First-principles data

formula; system; method; remark; result
SrTiO3-based perovskite alloy with 1 La on the Sr sublattice and 1 Al on the Ti sublattice per 4 formula units; lowest arrangement found, (111) film at 0% biaxial strain, space group P1, pseudocubic axes a ≤ b ≤ c; PBEsol on r2SCAN+rVV10 geometries; "not checked against measurements; for one orientation of the dopants"; "mean Sr Born charge Z* parallel to a 2.59 e; average Born dynamical charge of Sr along b 2.52 e; mean strontium Born dynamical charge along c 2.65 e; mean La Born charge Z* parallel to a 4.11 e; average Born dynamical charge of La along b 4.39 e; mean lanthanum Born dynamical charge along c 4.32 e"
Ruddlesden-Popper phase Sr4Ti3O10; (001) film clamped to the lattice of SrVO3, space group Cmce, the ideal Ruddlesden-Popper cell's axes a ≤ b; PBEsol on r2SCAN+rVV10 geometries; not checked against measurements; "mean Sr Born charge Z* parallel to a 2.46 e; average Born dynamical charge of Sr along b 2.46 e; mean strontium Born dynamical charge along c 2.67 e; mean Ti Born charge Z* parallel to a 7.31 e; average Born dynamical charge of Ti along b 7.31 e; mean titanium Born dynamical charge along c 5.93 e"
perovskite-phase SrHfO3 with 1 magnesium substituted for hafnium and 1 oxygen vacancy for every 8 formula units; lowest-energy configuration found, zero stress, space group P1, pseudocubic axes with a ≤ b ≤ c; PBEsol on r2SCAN+rVV10 geometries; not checked against measurements; "mean Sr Born charge Z* parallel to a 2.53 e; average Born dynamical charge of Sr along b 2.46 e; mean strontium Born dynamical charge along c 2.51 e; mean Hf Born charge Z* parallel to a 5.30 e; average Born dynamical charge of Hf along b 5.48 e; mean hafnium Born dynamical charge along c 5.46 e"
SrTiO3-based perovskite alloy with 4 La on the Sr sublattice and 4 Ga on the Ti sublattice per 8 formula units; single quasirandom supercell with P1 symmetry at zero stress, pseudocubic axes a, b, c from shortest to longest; PBEsol on r2SCAN+rVV10 geometries; not checked against measurements; "mean Sr Born charge Z* parallel to a 2.60 e; average Born dynamical charge of Sr along b 2.67 e; mean strontium Born dynamical charge along c 2.68 e; mean La Born charge Z* parallel to a 4.10 e; average Born dynamical charge of La along b 4.16 e; mean lanthanum Born dynamical charge along c 4.39 e"
Hf-substituted perovskite SrTiO3 (1 Hf on Ti sites per 4 formula units); (001) epitaxial film at a biaxial misfit strain of +1%, P1 phase, pseudocubic axes chosen so that a ≤ b; PBEsol on r2SCAN+rVV10 geometries; "not checked against measurements; for one orientation of the dopants"; "mean Sr Born charge Z* parallel to a 2.54 e; average Born dynamical charge of Sr along b 2.55 e; mean strontium Born dynamical charge along c 2.54 e; mean Hf Born charge Z* parallel to a 6.38 e; average Born dynamical charge of Hf along b 6.38 e; mean hafnium Born dynamical charge along c 6.49 e"